transition-state theory on HSE06-D3(BJ)//r²SCAN+rVV10 predicts that the reaction O-H* + Ir(MeCp)(chd) → O-Ir(chd)* + MeCpH (Ir(MeCp)(chd) = (1,3-cyclohexadiene)(methylcyclopentadienyl)iridium) at a full inhibitor layer of (dimethylamino)trimethylsilane (bound by SiMe3(NMe2) + H* → SiC3H9* + C2H7N; 0.7 per nm²) on methylated amorphous SiO2 (a model of SiOCH), with 2.8 Si-CH3 and 1.4 OH per nm² (1.45 nm² cell, gas at 10 Pa) (remark: not checked against measurements; one patch of a glass that a learned potential made; the slab may have a lower form; with estimated vibrations) has a Arrhenius activation energy of the reaction from the adsorbed state (250 °C) of 1.91 eV, a log10 of the rate constant of the reaction from the adsorbed state in s⁻¹ (250 °C) of -5.2, a log10 of the reverse rate constant in s⁻¹ (250 °C) of 8.1, a Arrhenius activation energy of desorption of the gaseous product (250 °C) of 1.07 eV, a log10 of the rate constant of desorption of the gaseous product in s⁻¹ (250 °C) of 8.0 and a log10 of the reaction probability per collision (250 °C) of -17.3. r²SCAN+rVV10 gives bis(ethylcyclopentadienyl)ruthenium adsorbed on a full inhibitor layer of 3-hexyne (bound by hexyne + H* → C6H11*; 3.1 per nm²), less one molecule per cell, on TiN(111), with a full layer of O in the places of the next N, and H on one O in three (1.62 nm² cell) (remark: not checked against measurements) a molecular adsorption energy (negative if bound) of -0.61 eV. optB88-vdW//r²SCAN+rVV10 predicts that the reaction [C6H6N]* + GaMe3 → Me* + [C6H6N]GaMe2 (GaMe3 = trimethylgallium) at a full inhibitor layer of aniline (bound by aniline + OH* → C6H6N* + H2O; 4.2 per nm²), less one molecule per cell, on amorphous HfO2 surface bearing 6.7 OH groups per nm² (1.19 nm² surface unit cell) (remark: not checked against measurements; from a constrained structure, not a true saddle; one patch of a glass that a learned potential made; the products lie above the transition state) has a transition-state energy (relative to the separated reactants) of 0.38 eV. rev-vdW-DF2//r²SCAN+rVV10 gives the reaction [C6H6N]* + Si(OH)(OtBu)3 → OH* + [C6H6N]Si(OtBu)3* (Si(OH)(OtBu)3 = tris(tert-butoxy)(hydroxy)silane) at a full inhibitor layer of aniline (bound by aniline → C6H6N* + ½ H2; 1.9 per nm²) on bare Ru(0001) (1.57 nm² cell) (remark: not checked against measurements; an unconfirmed saddle) a transition-state energy (relative to the separated reactants) of 0.12 eV and an activation barrier (from the adsorbed state) of 1.49 eV. rev-vdW-DF2//r²SCAN+rVV10 predicts that dimethylbis(methylcyclopentadienyl)hafnium adsorbed on a full inhibitor layer of acetic acid (bound by AcOH → C2H3O2* + ½ H2; 7.4 per nm²), less one molecule per cell, on clean tungsten (110) surface (1.48 nm² surface unit cell) (remark: not checked against measurements; its electronic state is in doubt) has a molecular adsorption energy (negative if bound) of -0.39 eV.